[DFT (PBE)] Mg3ZnO4 [P4/mmm], (110) surface, 4.2 Å film: valence band maximum below the vacuum level = 4.71 eV
[DFT (PBE)] Al5As2InP4 [Cm, monoclinic] (remark: doubtful): CBM effective mass = 0.35 m_e
[r2SCAN meta-GGA] PdF2-type magnesium difluoride, (001) surface, t_film = 9.9 Å: average nearest-neighbor distance = 1.953 Å, distance between the top and bottom atomic planes of the slab = 8.865 Å, minimum atomic pair distance r_min = 1.883 Å
[DFT-LDA] germanium oxide, (0001) surface slab, thickness ≈ 10 Å: theoretical smallest valence-to-conduction band gap at the same k-point = 3.561 eV
[PET-OMAD-S (machine-learned potential)] Al4P3Sb [R3m], (11-20) surface, 8.0 Å film: surface formation energy = 0.78 J/m²
[DFT-LDA] CsCl-type CoFe: density of electronic states g(E) within roughly 0.2 eV on either side of the Fermi level = 0.864 states/eV per atom, mean magnitude of the group velocity on the Fermi surface = 3.340 10⁵ m/s, spin polarization around the Fermi energy = -61.33 %, maximum site-projected spin moment = 2.690 μB [measured: ordered moment = 2.9 μB (for Fe, ordered alloy, neutron diffraction and magnetometer)]
[r²SCAN+D3(BJ)] AlAsIn2P2 [Cm, monoclinic] (remark: doubtful: it includes the strain energy of another functional's geometry): energy of mixing ΔE_mix (reference states: In3P2As and Al3P2As, both in space group Cm) = 14.85 meV atom⁻¹
[rev-vdW-DF2] W2SSeTe2 [P3m1], As substituting for S, 1 in 4 (remark: doubtful: the moment doesn't fit the electron count, so bands are partly filled on this k-mesh): net magnetic moment of the simulation cell (spin only) = 0.553 μB, maximum site-projected spin moment = 0.066 μB
[r²SCAN+rVV10] Ba2YNbO6 [Fm-3m], (110) surface, 6.0 Å film: surface formation energy = 1.52 J/m²
[r2SCAN meta-GGA] zirconium orthosilicate [I-4m2, tetragonal], (100) surface, t_film = 9.3 Å: electron affinity χ = 2.35 eV
[DFT (PBE)] alpha-Ga4GeO8, neutral Ga-site vacancy (V_{Ga}) (6-fold site), pure-element reservoirs, 26-atom supercell: E_form = 9.40 eV
[r2SCAN meta-GGA] C2GeSi2Sn [I-4m2, tetragonal], neutral Ge-site vacancy (V_{Ge}), pure-element reservoirs, 54-atom supercell: E_form = -0.06 eV
[PBE0@PBE] magnesia: theoretical smallest valence-to-conduction band gap at the same k-point = 7.198 eV [measured: band gap = 7.7 eV (rock salt)]
[DFT (PBE)] AlInO6ScY [R3, rhombohedral]: V/N = 11.8 Å³/atom
[r²SCAN+D3(BJ)] S4TiZr [P-3m1, trigonal], neutral S interstitial (S_{i}), periodic cell with 24 atoms (remark: doubtful): net magnetic moment of the simulation cell (spin only) = 0.250 μB, maximum site-projected spin moment = 0.044 μB
[r2SCAN meta-GGA] Be3O4Zn [I-42m, tetragonal], neutral Zn-site vacancy (V_{Zn}), +0.5% biaxial strain in the (001) plane, 40-atom supercell: net magnetic moment of the simulation cell (spin only) = 2 μB, maximum site-projected spin moment = 0.326 μB
[DFT-LDA] NbS3SeW [P3m1, trigonal], neutral S-site vacancy (V_{S}) (site 3 of 3), pure-element reservoirs, 24-atom supercell (remark: doubtful: it includes the strain energy of another functional's geometry): E_form = 3.08 eV
[optB88-vdW] BiSbTe3 [P2/m, monoclinic], nanosheet, 1-layer: electron affinity χ = 4.47 eV
[EAM (force field)] L10 PdPt: V/N = 14.7 Å³/atom
[DFT (PBE)] AsNbPTa [Imm2, orthorhombic], (010) surface, t_film = 3.4 Å (remark: doubtful: the gap is so narrow that the bands may be crossed or inverted): theoretical bandgap energy = 0.02 eV
[DFT-LDA] WMo2S6 [Cm], sheet, 2 layers (remark: doubtful): electron affinity χ = 4.53 eV
[rSCAN] Al2AsP [P3m1, trigonal], Hg substituting for Al (Hg_{Al}) (next to 3 As and 1 P), 1 in every 18 substituted: theoretical largest energy gap near the Fermi level = 1.802 eV, theoretical energy of the lowest unoccupied state relative to the highest occupied state = 0.000 eV
[DFT (PBE)] epsilon-Ag3Sn [Pmmn], Cd substituting for Ag (site 2 of 2), 1 in 24: density of electronic states g(E) within roughly 0.4 eV on either side of the Fermi level = 0.288 states/eV per atom
[r²SCAN+D3(BJ)-ATM] Al2Ca3GaSb [Imm2, orthorhombic], (100) surface, t_film = 10.8 Å: WF = 3.54 eV